First-principles data

Calculations on monoclinic NiPdNbTe3 in P2_1/m, no. 11 with r2SCAN+rVV10 yield an interband ε_2 at 0.5 eV of 21, an interband ε_2 at 0.75 eV of 15, an interband ε_2 at 1 eV of 13, an interband ε_2 at 1.25 eV of 13, an interband ε_2 at 1.5 eV of 15 and an interband ε_2 at 2 eV of 16.
Calculations on orthorhombic ScHfIr in Pnma, no. 62 with r2SCAN (remark: metallic, and in good metals electrons carry most of the heat) yield a bulk/shear modulus ratio of 3.35, a longitudinal sound velocity v_L of 3.95 km s⁻¹, a transverse sound velocity of 1.83 km s⁻¹, an average speed of sound of 2.06 km s⁻¹, a θ_Debye of 225 K and a minimal lattice thermal conductivity (k_min) of 0.57 W/(m·K).
Calculations on tetragonal FeNi2 in I4_1/amd, no. 141 with r2SCAN yield a plasma frequency ω_p of 6.07 eV, a Fermi velocity v_F (rms) of 3.85 ×10⁵ m/s, a ρ_0λ product of 9.76 ×10⁻¹⁶ Ω m², an ω_p,min of 6.07 eV, a highest plasma frequency ω_p in any direction of 6.09 eV and a ρλ product along the best axis of 9.34 ×10⁻¹⁶ Ω m².
Calculations on rhombohedral Li3PtSc3O8 in R-3m, no. 166 with r2SCAN yield a volume per atom of 11 Å^3/atom.
With r2SCAN+U shifted to the HSE06 gap, we obtain for monoclinic BiMnGeO5 in C2/c, no. 15 a direct absorption onset at α = 1 μm⁻¹ of 3.30 eV, a calculated optical absorption onset relative to E_g of 0.24 eV, a direct absorption onset at α = 10 μm⁻¹ of 3.95 eV, a linear absorption coefficient (direct transitions, 589 nm) of 0.00 per μm and an ideal PCE at 0.5 μm absorber thickness (direct transitions only) of 2.4 %.
Calculations on monoclinic AgMgCl4 in P2_1/c, no. 14 with HSE06 yield a magnitude of the largest Ag magnetic moment within atomic spheres of 0.41 Bohr magnetons and a magnitude of the largest Cl magnetic moment within atomic spheres of 0.13 Bohr magnetons.
Calculations on MgTi4AlN2 in P-6m2 with r2SCAN yield an ε′(633 nm) of 4.0 and an ε″(633 nm) of 17.
With r2SCAN, we obtain for rhombohedral La3Rh8In in R3m, no. 160 a n(In 5s) per atom summed over filled states of 1.2, a centre of gravity of the occupied In 5s states with respect to the Fermi energy of -5.73 eV, a n(In 5p) per atom summed over filled states of 1.8 and a centre of gravity of the occupied In 5p states with respect to the Fermi energy of -3.15 eV.